Relaxed structures from a DFT study of interstitial O in Ge4SeS3 (P-1)

They can include metastable forms and reference structures, such as a clean host or a free molecule. Learned potentials proposed many of the starting structures, and made any amorphous part.

A periodic cell (Ge32OS24Se8, charge -1, net moment 1 μB), relaxed in HSE06:
65
Lattice="2.3529 -11.3034 -0.0003 -11.5463 -0.0593 -0.0006 -3.515 2.8268 -10.6645" pbc="T T T"
O -8.637 -3.642 -10.495
Ge -10.208 -4.509 -9.597
Ge -8.173 -1.846 -9.644
Ge -1.175 -7.261 -9.387
Ge -2.259 -1.757 -9.351
Ge -6.757 -7.531 -9.31
Ge -4.409 -4.682 -9.259
Ge -11.464 1.014 -9.311
Ge -5.847 1.111 -9.341
S -9.187 -7.883 -9.078
S -4.611 -2.224 -9.063
S -10.537 -2.131 -9.077
S -13.867 0.615 -9.058
S -3.525 -7.781 -9.049
S -12.888 -4.983 -9.048
S -8.186 0.851 -9.039
S -6.711 -5.164 -8.895
S -9.684 -5.018 -7.111
Se -7.565 -2.188 -7.041
S -10.969 0.627 -6.967
S -5.218 0.662 -7.018
Se -0.602 -7.723 -6.927
S -3.989 -4.988 -6.905
Se -1.786 -2.098 -6.871
Se -6.386 -7.807 -6.831
Ge -9.613 -7.375 -6.752
Ge -3.875 -7.389 -6.662
Ge -1.612 -4.642 -6.72
Ge -10.812 -1.777 -6.72
Ge -5.098 -1.75 -6.742
Ge -8.578 0.97 -6.709
Ge -2.846 1.044 -6.731
Ge -7.364 -4.672 -6.635
Ge -9.921 -9.541 -3.963
Ge -4.11 -9.54 -3.979
Ge -7.749 -6.775 -4.004
Ge -1.889 -6.763 -3.96
Se -5.24 -6.351 -3.977
Ge -11.088 -3.875 -3.953
Ge -5.316 -3.818 -3.994
Ge -8.861 -1.134 -3.959
Ge -3.089 -1.112 -3.953
S -7.556 -9.17 -3.653
Se -10.947 -6.404 -3.723
Se -12.132 -0.761 -3.707
Se -6.348 -0.748 -3.697
S -1.75 -9.162 -3.643
S -8.721 -3.523 -3.621
S -2.944 -3.508 -3.624
S -4.605 -9.224 -1.582
S 1.16 -9.137 -1.588
S -8.061 -6.344 -1.606
S -2.231 -6.35 -1.554
S -5.794 -3.541 -1.594
S -0.025 -3.477 -1.58
S -9.265 -0.679 -1.587
S -3.473 -0.674 -1.574
Ge -4.55 -6.864 -1.499
Ge -7.045 -9.58 -1.299
Ge -1.223 -9.556 -1.272
Ge -8.18 -3.93 -1.262
Ge -2.398 -3.887 -1.265
Ge -10.432 -6.78 -1.21
Ge -11.63 -1.12 -1.208
Ge -5.833 -1.122 -1.187

A periodic cell (Ge32OS24Se8, charge -2), relaxed in HSE06:
65
Lattice="2.3529 -11.3034 -0.0003 -11.5463 -0.0593 -0.0006 -3.515 2.8268 -10.6645" pbc="T T T"
Ge -1.225 -7.292 -9.518
Ge -8.013 -1.793 -9.503
Ge -10.301 -4.66 -9.365
Ge -2.221 -1.677 -9.351
Ge -11.424 0.966 -9.409
Ge -5.681 1.058 -9.397
Ge -6.908 -7.472 -9.344
Ge -4.546 -4.596 -9.297
S -10.385 -2.238 -9.235
S -8.059 0.624 -9.232
S -3.559 -7.813 -9.082
S -6.955 -5.034 -9.056
S -12.724 -4.947 -9.059
S -4.613 -2.155 -9.087
S -9.226 -7.985 -8.962
S -13.758 0.643 -8.926
S -10.656 0.385 -7.209
S -9.895 -4.841 -7.064
S -5.373 0.711 -7.108
Se -0.741 -7.651 -6.966
S -3.988 -5.016 -6.988
Se -7.545 -2.143 -6.999
Se -6.354 -7.872 -6.908
Se -1.685 -2.108 -6.918
Ge -10.644 -1.947 -6.85
Ge -5.057 -1.594 -6.763
Ge -8.374 0.867 -6.84
Ge -3.848 -7.438 -6.711
Ge -7.572 -4.672 -6.73
Ge -1.597 -4.635 -6.696
Ge -9.76 -7.597 -6.525
Ge -2.657 1.18 -6.498
O -10.177 -9.39 -5.865
Ge -4.091 -9.507 -3.958
Ge -7.666 -6.813 -3.992
Ge -1.851 -6.8 -3.987
Ge -11.078 -3.937 -3.98
Ge -5.303 -3.869 -3.986
Ge -8.863 -1.135 -4.007
Ge -3.099 -1.085 -3.971
Ge -9.986 -9.483 -3.948
Se -12.134 -0.776 -3.828
Se -6.349 -0.736 -3.759
S -7.497 -9.206 -3.747
Se -10.903 -6.473 -3.677
Se -5.155 -6.388 -3.73
S -8.718 -3.534 -3.668
S -2.95 -3.494 -3.651
S -1.707 -9.168 -3.588
S -9.274 -0.688 -1.661
S -4.618 -9.188 -1.605
S -8.064 -6.393 -1.603
S -2.28 -6.32 -1.605
S -5.795 -3.534 -1.629
S -0.03 -3.467 -1.627
S -3.457 -0.665 -1.586
Ge -7.04 -9.568 -1.405
Ge -11.656 -1.088 -1.35
Ge -8.177 -3.977 -1.306
Ge -2.394 -3.906 -1.311
Ge -5.828 -1.117 -1.25
Ge -1.227 -9.556 -1.155
S 1.125 -9.133 -1.19
Ge -4.64 -6.78 -1.249
Ge -10.432 -6.807 -1.118

A periodic cell (Ge32OS24Se8, charge -1, net moment 1 μB), relaxed in HSE06 with forces of up to 0.16 eV/Å left:
65
Lattice="2.3529 -11.3034 -0.0003 -11.5463 -0.0593 -0.0006 -3.515 2.8268 -10.6645" pbc="T T T"
Ge -1.297 -7.264 -9.622
Ge -7.974 -1.836 -9.47
Ge -6.874 -7.456 -9.359
Ge -10.303 -4.716 -9.352
Ge -11.414 0.91 -9.373
Ge -5.656 1.044 -9.36
Ge -4.546 -4.586 -9.318
Ge -2.227 -1.697 -9.348
S -10.357 -2.314 -9.201
S -8.034 0.585 -9.185
S -3.597 -7.825 -9.073
S -12.726 -4.941 -9.056
S -4.615 -2.155 -9.07
S -9.226 -7.995 -8.985
S -6.954 -5.032 -9.047
S -13.748 0.642 -8.917
S -10.67 0.338 -7.15
S -5.277 0.693 -7.061
Se -0.789 -7.662 -7.006
S -4.025 -5.001 -6.991
S -9.827 -4.936 -6.979
Se -7.536 -2.161 -6.959
Se -6.404 -7.882 -6.917
Se -1.689 -2.116 -6.905
Ge -9.908 -7.517 -6.76
Ge -10.649 -1.991 -6.829
Ge -8.382 0.849 -6.81
Ge -3.906 -7.416 -6.696
Ge -7.458 -4.687 -6.692
Ge -1.643 -4.636 -6.682
Ge -5.027 -1.629 -6.727
Ge -2.603 1.208 -6.518
O -10.06 -9.178 -5.938
Ge -4.087 -9.514 -3.952
Ge -9.956 -9.423 -3.98
Ge -7.665 -6.796 -3.973
Ge -11.08 -3.924 -3.962
Ge -5.294 -3.862 -3.973
Ge -8.85 -1.142 -3.996
Ge -3.082 -1.077 -3.969
Ge -1.872 -6.787 -3.949
Se -12.123 -0.748 -3.848
Se -6.338 -0.744 -3.757
S -7.495 -9.188 -3.732
Se -10.918 -6.465 -3.68
Se -5.16 -6.391 -3.737
S -8.711 -3.539 -3.657
S -1.714 -9.162 -3.579
S -2.938 -3.49 -3.648
S -9.267 -0.689 -1.656
S -4.623 -9.193 -1.594
S -8.052 -6.395 -1.601
S -2.293 -6.317 -1.583
S -5.78 -3.541 -1.617
S -0.03 -3.456 -1.615
S -3.453 -0.671 -1.585
Ge -7.038 -9.576 -1.401
Ge -11.657 -1.075 -1.374
Ge -4.654 -6.783 -1.252
Ge -8.163 -3.974 -1.31
Ge -2.398 -3.889 -1.305
Ge -5.821 -1.124 -1.261
Ge -1.241 -9.567 -1.172
S 1.122 -9.132 -1.224
Ge -10.432 -6.794 -1.135

A periodic cell (Ge32OS24Se8), relaxed in DD-RSH-CAM with forces of up to 0.37 eV/Å left:
65
Lattice="2.3529 -11.3034 -0.0003 -11.5463 -0.0593 -0.0006 -3.515 2.8268 -10.6645" pbc="T T T"
Ge -4.836 -4.373 -9.968
Ge -2.4 -1.634 -9.583
Ge -6.858 -7.43 -9.452
Ge -1.111 -7.495 -9.418
Ge -8.012 -1.793 -9.405
Ge -10.172 -4.676 -9.316
Ge -11.45 0.973 -9.329
Ge -5.675 0.993 -9.344
S -3.44 -7.878 -9.07
S -12.641 -5.091 -9.09
S -7.057 -5.016 -9.137
S -4.743 -2.051 -9.118
S -9.203 -7.923 -9.029
S -10.375 -2.275 -9.048
S -8.065 0.616 -9.044
S -13.864 0.663 -9.029
S -4.096 -5.024 -7.108
Ge -1.977 -4.416 -7.112
S -9.699 -5.081 -6.969
Se -1.788 -2.069 -6.957
S -10.898 0.55 -6.979
S -5.17 0.62 -6.953
Se -0.516 -7.868 -6.901
Se -6.339 -7.792 -6.928
Se -7.56 -2.153 -6.896
Ge -3.847 -7.396 -6.729
Ge -7.348 -4.684 -6.72
Ge -10.739 -1.849 -6.684
Ge -5.04 -1.784 -6.688
Ge -8.523 0.961 -6.672
Ge -9.526 -7.474 -6.647
Ge -2.81 0.929 -6.623
O -1.128 -5.083 -5.789
Ge -1.649 -6.53 -4.728
Ge -3.943 -9.545 -3.956
Ge -9.869 -9.569 -3.921
Ge -7.593 -6.804 -3.943
Ge -11.026 -3.891 -3.934
Ge -5.27 -3.897 -3.856
Ge -8.811 -1.169 -3.906
Se -10.826 -6.405 -3.771
Ge -3.111 -1.129 -3.847
S -1.604 -9.356 -3.727
Se -5.095 -6.417 -3.652
Se -12.129 -0.794 -3.686
Se -6.318 -0.788 -3.693
S -7.485 -9.208 -3.639
S -8.638 -3.55 -3.591
S -2.928 -3.538 -3.492
S -4.529 -9.224 -1.579
S 1.189 -9.158 -1.57
S -8.061 -6.391 -1.57
S -5.782 -3.56 -1.497
S 0.01 -3.507 -1.491
S -9.208 -0.735 -1.55
S -3.453 -0.705 -1.486
Ge -1.238 -9.566 -1.433
S -2.302 -6.316 -1.445
Ge -6.921 -9.614 -1.312
Ge -10.441 -6.81 -1.314
Ge -8.161 -3.974 -1.263
Ge -4.646 -6.81 -1.162
Ge -11.584 -1.158 -1.213
Ge -5.83 -1.137 -1.197
Ge -2.408 -3.908 -1.145

A periodic cell (Ge32OS24Se8, charge -1, net moment 1 μB), relaxed in DD-RSH-CAM with forces of up to 0.14 eV/Å left:
65
Lattice="2.3529 -11.3034 -0.0003 -11.5463 -0.0593 -0.0006 -3.515 2.8268 -10.6645" pbc="T T T"
O -8.642 -3.639 -10.497
Ge -8.181 -1.856 -9.659
Ge -10.2 -4.503 -9.61
Ge -1.177 -7.263 -9.399
Ge -2.261 -1.757 -9.361
Ge -6.759 -7.533 -9.318
Ge -4.407 -4.682 -9.266
Ge -11.463 1.013 -9.319
Ge -5.846 1.11 -9.349
S -9.191 -7.883 -9.083
S -3.529 -7.78 -9.051
S -12.878 -4.98 -9.055
S -4.614 -2.225 -9.067
S -10.546 -2.128 -9.082
S -13.869 0.616 -9.064
S -8.188 0.844 -9.045
S -6.711 -5.162 -8.902
S -9.684 -5.017 -7.115
Se -7.569 -2.186 -7.043
S -10.97 0.627 -6.967
S -5.218 0.661 -7.018
Se -0.605 -7.719 -6.928
S -3.987 -4.988 -6.907
Se -1.788 -2.093 -6.87
Se -6.389 -7.806 -6.832
Ge -9.613 -7.375 -6.751
Ge -3.874 -7.39 -6.654
Ge -1.609 -4.64 -6.719
Ge -10.81 -1.779 -6.715
Ge -5.097 -1.752 -6.738
Ge -8.578 0.967 -6.707
Ge -2.846 1.044 -6.729
Ge -7.363 -4.672 -6.634
Ge -9.922 -9.54 -3.966
Ge -4.112 -9.537 -3.983
Ge -7.745 -6.775 -4.008
Ge -1.891 -6.764 -3.966
Se -5.227 -6.364 -3.969
Ge -11.089 -3.874 -3.954
Ge -5.316 -3.823 -3.996
Ge -8.862 -1.132 -3.963
Ge -3.091 -1.111 -3.957
S -7.557 -9.17 -3.653
Se -10.945 -6.407 -3.72
Se -12.129 -0.764 -3.706
Se -6.345 -0.75 -3.692
S -1.75 -9.163 -3.645
S -8.72 -3.523 -3.623
S -2.944 -3.508 -3.623
S -4.606 -9.214 -1.575
S 1.164 -9.138 -1.581
S -2.241 -6.353 -1.551
S -8.054 -6.343 -1.603
S -5.793 -3.543 -1.587
S -0.023 -3.479 -1.573
S -9.259 -0.678 -1.582
S -3.468 -0.674 -1.571
Ge -4.557 -6.858 -1.485
Ge -7.049 -9.576 -1.29
Ge -1.223 -9.554 -1.267
Ge -8.182 -3.928 -1.256
Ge -2.402 -3.884 -1.254
Ge -10.428 -6.78 -1.198
Ge -11.626 -1.12 -1.197
Ge -5.828 -1.122 -1.174

A periodic cell (Ge32OS24Se8, charge -2), relaxed in DD-RSH-CAM:
65
Lattice="2.3529 -11.3034 -0.0003 -11.5463 -0.0593 -0.0006 -3.515 2.8268 -10.6645" pbc="T T T"
Ge -1.231 -7.289 -9.537
Ge -8.014 -1.794 -9.516
Ge -6.91 -7.472 -9.351
Ge -10.301 -4.66 -9.372
Ge -2.223 -1.676 -9.359
Ge -11.423 0.964 -9.411
Ge -5.681 1.057 -9.404
Ge -4.546 -4.597 -9.303
S -10.388 -2.239 -9.236
S -8.06 0.625 -9.236
S -3.565 -7.813 -9.086
S -6.959 -5.034 -9.062
S -12.725 -4.944 -9.064
S -4.616 -2.153 -9.091
S -9.23 -7.986 -8.96
S -13.759 0.648 -8.926
S -10.657 0.386 -7.204
S -9.897 -4.849 -7.063
S -5.366 0.715 -7.108
Se -0.748 -7.646 -6.968
S -3.986 -5.018 -6.987
Se -7.549 -2.14 -6.999
Se -6.357 -7.869 -6.907
Se -1.688 -2.105 -6.918
Ge -10.642 -1.951 -6.845
Ge -5.056 -1.594 -6.759
Ge -8.37 0.866 -6.838
Ge -3.845 -7.44 -6.706
Ge -7.572 -4.674 -6.728
Ge -1.594 -4.636 -6.692
Ge -9.766 -7.606 -6.518
Ge -2.648 1.187 -6.493
O -10.186 -9.382 -5.86
Ge -9.99 -9.483 -3.96
Ge -4.094 -9.507 -3.959
Ge -7.67 -6.812 -4
Ge -1.852 -6.798 -3.991
Ge -11.078 -3.937 -3.984
Ge -5.303 -3.869 -3.987
Ge -8.864 -1.135 -4.011
Ge -3.101 -1.083 -3.977
S -7.503 -9.208 -3.751
Se -12.131 -0.777 -3.831
Se -6.345 -0.739 -3.759
Se -10.898 -6.477 -3.676
Se -5.152 -6.391 -3.728
S -8.718 -3.533 -3.669
S -2.95 -3.493 -3.651
S -1.709 -9.169 -3.588
S -9.27 -0.688 -1.656
S -4.618 -9.191 -1.598
S -8.06 -6.394 -1.599
S -2.275 -6.32 -1.601
S -5.793 -3.535 -1.623
S -0.028 -3.465 -1.622
S -3.453 -0.665 -1.583
Ge -7.042 -9.567 -1.401
Ge -8.178 -3.975 -1.299
Ge -2.394 -3.903 -1.304
Ge -11.653 -1.085 -1.342
S 1.134 -9.14 -1.195
Ge -4.637 -6.781 -1.239
Ge -5.825 -1.117 -1.24
Ge -1.226 -9.557 -1.149
Ge -10.427 -6.81 -1.108

A periodic cell (Ge32OS24Se8, charge -1, net moment 1 μB), relaxed in DD-RSH-CAM with forces of up to 0.16 eV/Å left:
65
Lattice="2.3529 -11.3034 -0.0003 -11.5463 -0.0593 -0.0006 -3.515 2.8268 -10.6645" pbc="T T T"
Ge -1.297 -7.261 -9.637
Ge -7.975 -1.837 -9.483
Ge -6.88 -7.456 -9.367
Ge -10.303 -4.716 -9.357
Ge -2.228 -1.696 -9.355
Ge -11.411 0.911 -9.375
Ge -5.653 1.044 -9.366
Ge -4.549 -4.587 -9.324
S -10.36 -2.31 -9.207
S -8.032 0.586 -9.191
S -3.598 -7.826 -9.076
S -6.96 -5.032 -9.051
S -12.728 -4.936 -9.063
S -4.617 -2.155 -9.072
S -9.231 -7.996 -8.981
S -13.749 0.645 -8.92
S -10.669 0.341 -7.143
S -5.268 0.695 -7.059
Se -0.786 -7.655 -7.006
S -4.024 -5.002 -6.99
S -9.833 -4.938 -6.977
Se -7.541 -2.155 -6.959
Se -6.407 -7.88 -6.916
Se -1.687 -2.113 -6.904
Ge -10.643 -1.994 -6.83
Ge -8.378 0.848 -6.809
Ge -9.896 -7.528 -6.737
Ge -3.903 -7.417 -6.69
Ge -7.464 -4.687 -6.688
Ge -1.641 -4.638 -6.68
Ge -5.026 -1.631 -6.721
Ge -2.599 1.216 -6.52
O -10.077 -9.178 -5.932
Ge -4.091 -9.514 -3.953
Ge -9.963 -9.426 -3.996
Ge -7.668 -6.795 -3.981
Ge -1.873 -6.786 -3.954
Ge -11.081 -3.924 -3.965
Ge -5.294 -3.862 -3.975
Ge -8.85 -1.142 -4.002
Ge -3.082 -1.074 -3.976
Se -12.12 -0.751 -3.849
Se -6.335 -0.748 -3.757
S -7.504 -9.189 -3.739
Se -10.913 -6.469 -3.678
Se -5.158 -6.396 -3.736
S -8.711 -3.539 -3.657
S -1.717 -9.162 -3.58
S -2.937 -3.488 -3.648
S -9.264 -0.688 -1.654
S -4.624 -9.197 -1.587
S -8.049 -6.395 -1.6
S -2.291 -6.316 -1.58
S -5.778 -3.543 -1.611
S -0.027 -3.456 -1.61
S -3.449 -0.67 -1.583
Ge -7.042 -9.574 -1.398
Ge -11.656 -1.073 -1.366
Ge -8.164 -3.973 -1.303
Ge -2.397 -3.887 -1.298
Ge -1.241 -9.568 -1.166
S 1.129 -9.139 -1.229
Ge -4.652 -6.784 -1.241
Ge -5.818 -1.124 -1.25
Ge -10.428 -6.797 -1.125

A periodic cell (Ge32OS24Se8, charge -2), relaxed in HSE06:
65
Lattice="2.3529 -11.3034 -0.0003 -11.5463 -0.0593 -0.0006 -3.515 2.8268 -10.6645" pbc="T T T"
Ge -6.837 -7.444 -9.503
Ge -2.401 -1.64 -9.518
Ge -1.044 -7.329 -9.351
Ge -10.247 -4.686 -9.409
Ge -4.505 -4.594 -9.397
Ge -11.478 0.992 -9.365
Ge -8.084 -1.821 -9.344
Ge -5.723 1.055 -9.297
S -9.209 -7.89 -9.235
S -6.883 -5.027 -9.232
S -3.437 -7.806 -9.087
S -4.736 -2.161 -9.082
S -8.132 0.617 -9.055
S -13.9 0.704 -9.059
S -10.402 -2.333 -8.962
S -12.581 -5.008 -8.926
S -9.48 -5.267 -7.209
S -4.196 -4.941 -7.108
S -11.071 0.811 -7.064
Se -6.369 -7.795 -6.999
Se -1.918 -1.999 -6.965
S -5.164 0.636 -6.988
Se -0.509 -7.759 -6.918
Se -7.531 -2.22 -6.909
Ge -9.467 -7.599 -6.85
Ge -3.881 -7.245 -6.763
Ge -7.198 -4.785 -6.84
Ge -5.024 -1.786 -6.711
Ge -8.749 0.979 -6.73
Ge -2.773 1.017 -6.696
Ge -1.48 -4.472 -6.498
Ge -10.936 -1.945 -6.525
O -11.353 -3.739 -5.865
Ge -9.901 -9.589 -3.98
Ge -4.127 -9.521 -3.986
Ge -7.687 -6.787 -4.007
Ge -1.923 -6.737 -3.971
Ge -5.267 -3.855 -3.958
Ge -8.842 -1.161 -3.992
Ge -3.027 -1.148 -3.987
Ge -11.162 -3.831 -3.948
Se -10.958 -6.428 -3.828
Se -5.172 -6.387 -3.759
S -7.542 -9.185 -3.668
S -1.774 -9.146 -3.652
S -8.673 -3.555 -3.747
Se -12.08 -0.822 -3.677
Se -6.331 -0.736 -3.73
S -2.884 -3.516 -3.588
S -8.098 -6.34 -1.661
S -4.618 -9.185 -1.629
S 1.146 -9.118 -1.627
S -2.281 -6.316 -1.586
S -5.795 -3.536 -1.605
S -9.24 -0.741 -1.603
S -3.456 -0.669 -1.605
Ge -10.479 -6.739 -1.35
Ge -8.216 -3.917 -1.405
Ge -7 -9.628 -1.306
Ge -1.218 -9.557 -1.311
Ge -4.651 -6.769 -1.251
Ge -2.403 -3.905 -1.154
S -0.051 -3.482 -1.19
Ge -5.817 -1.128 -1.249
Ge -11.608 -1.156 -1.117

A periodic cell (Ge32OS24Se8, charge -2), relaxed in DD-RSH-CAM:
65
Lattice="2.3529 -11.3034 -0.0003 -11.5463 -0.0593 -0.0006 -3.515 2.8268 -10.6645" pbc="T T T"
Ge -6.838 -7.446 -9.516
Ge -2.407 -1.637 -9.537
Ge -1.046 -7.328 -9.359
Ge -10.246 -4.687 -9.412
Ge -4.504 -4.594 -9.405
Ge -8.087 -1.821 -9.351
Ge -11.477 0.991 -9.371
Ge -5.723 1.055 -9.303
S -9.212 -7.891 -9.236
S -6.883 -5.027 -9.236
S -3.439 -7.805 -9.091
S -4.741 -2.161 -9.086
S -8.135 0.618 -9.061
S -13.901 0.707 -9.064
S -10.406 -2.334 -8.96
S -12.583 -5.004 -8.926
S -9.48 -5.266 -7.204
S -4.19 -4.937 -7.109
S -11.073 0.802 -7.063
Se -6.373 -7.792 -6.999
Se -1.925 -1.994 -6.968
S -5.162 0.634 -6.987
Se -0.511 -7.757 -6.918
Se -7.533 -2.217 -6.907
Ge -9.465 -7.602 -6.846
Ge -3.879 -7.245 -6.759
Ge -7.193 -4.785 -6.838
Ge -5.022 -1.789 -6.706
Ge -8.749 0.977 -6.728
Ge -2.77 1.015 -6.692
Ge -1.471 -4.465 -6.493
Ge -10.942 -1.954 -6.518
O -11.363 -3.73 -5.859
Ge -9.902 -9.588 -3.984
Ge -4.127 -9.521 -3.987
Ge -7.688 -6.786 -4.011
Ge -1.925 -6.734 -3.977
Ge -5.271 -3.855 -3.959
Ge -11.166 -3.831 -3.96
Ge -8.846 -1.16 -4
Ge -3.028 -1.147 -3.991
Se -10.954 -6.429 -3.831
Se -5.169 -6.391 -3.76
S -8.679 -3.556 -3.751
S -7.541 -9.185 -3.669
S -1.773 -9.145 -3.651
Se -12.074 -0.826 -3.676
Se -6.328 -0.739 -3.728
S -2.885 -3.517 -3.588
S -8.094 -6.34 -1.656
S -4.616 -9.187 -1.623
S 1.149 -9.117 -1.622
S -2.276 -6.316 -1.583
S -5.794 -3.539 -1.598
S -9.236 -0.742 -1.599
S -3.451 -0.668 -1.6
Ge -8.219 -3.916 -1.401
Ge -7.002 -9.627 -1.299
Ge -1.218 -9.555 -1.304
Ge -10.477 -6.737 -1.342
Ge -4.649 -6.769 -1.24
S -0.043 -3.489 -1.195
Ge -5.813 -1.129 -1.238
Ge -2.402 -3.905 -1.148
Ge -11.603 -1.158 -1.108
